Computed values

crystal & case & functional & remark & result \\
\hline
Hf-site Zn near the a-HfO₂/a-InGaZn₄O₇ interface & a-HfO₂ side, 5.9 Å from interface 1, site with 6 O nearest neighbors & HISS & one site in one model; a metastable level in HSE06; the same calculation in HSE06 missed its lab check & transition level above valence band of amorphous InGaZn4O7 (-1/-2) 1.79 eV \\
interstitial C near the interface of amorphous Al2O3 on amorphous InGaZn4O7 & 1.3 Å into the amorphous Al2O3 from interface 2, bonded to 2 O + 1 Zn at charge +2, bonded to 1 Al + 1 In + 2 O at charge 0 & HSE06 & one site in one model; one charge is only metastable; includes a wider rearrangement of the stack; not converged with the cell's size; its depth differs with its charge; this method missed its lab check & transition level above valence band of amorphous InGaZn4O7 (+2/+1) 3.16 eV; transition level below conduction band of amorphous InGaZn4O7 (+2/+1) -0.69 eV; transition level above valence band of amorphous Al2O3 (+2/+1) 3.19 eV; transition level below conduction band of amorphous Al2O3 (+2/+1) 2.25 eV; transition level above valence band of amorphous InGaZn4O7 (+2/0) 2.83 eV; transition level below conduction band of amorphous InGaZn4O7 (+2/0) -0.36 eV \\